Computed values

[rev-vdW-DF2] transfer of CH3 from adsorbed Si(CH3)3(OC(CH3)(CHC(CH3)(O))) to the Ru(0001) surface to leave adsorbed Si(CH3)2(OC(CH3)(CHC(CH3)(O))): transition-state Si–C bond length for the bond being broken = 2.02 Å, absolute value of the transition-state imaginary frequency, frozen slab = 194 cm-1, net atomic Bader charges summed over the adsorbate in the transition state = -0.72 e, E_ZPE(TS) − E_ZPE(IS) = -0.05 eV
[rev-vdW-DF2] dissociation of cyclic CH(SiI2)CHCHCHCH* into (Cp)* + SiI2* on Si-terminated TaSi2(10-12): transition-state Si–C bond length for the bond being broken = 2.41 Å, absolute value of the transition-state imaginary frequency, frozen slab = 230 cm-1, net atomic Bader charges summed over the adsorbate in the transition state = -1.50 e, E_ZPE(TS) − E_ZPE(IS) = -0.09 eV